According to r2SCAN+rVV10, Re single atom on a free-standing 1H-MoSe2 monolayer with a single O-for-Se substitution in the top Se layer (transition state for permeation through the layer) has a minimum Re–Se distance of 2.36 Å and a deformation energy, E_def, of the 2D sheet of 4.54 eV.